A Ga atom (bonded to 4 O; to 5 O without the defect; 2.44 Å from the defect) at an O vacancy holding one H (charge +1; as H on metal; the missing O was bonded to 3 Ga and 1 Zn; nearest metals Ga at 2.1 Å, Zn at 2.2 Å, Ga at 2.4 Å, Ga at 2.5 Å and Ga at 3.1 Å) in low-density non-crystalline InGaZnO₄ (mass density 5.53 g/cm³) was studied in DFT-r2SCAN (remark: not checked against measurements; a learned potential made the glass; the structure isn't a minimum in HSE06; without the cell's charged background, about 0.2 eV higher per unit of positive charge; with the core hole its sign may differ), where its Ga 1s BE shift (initial state only) vs. mean Ga BE of the defect-free film equals 0.00 eV and its defect-induced initial-state shift in the Ga 1s binding energy of the same atom equals 0.46 eV.